Simulation summary

the ZnI/Mo(110) adsorption system was studied in rev-vdW-DF2 (remark: a bond is so stretched that an adsorbate may be little more than its pieces), where its shortest Zn–Mo bond length between adsorbate and surface equals 2.63 angstrom and its shortest I–Mo bond length between adsorbate and surface equals 2.83 angstrom.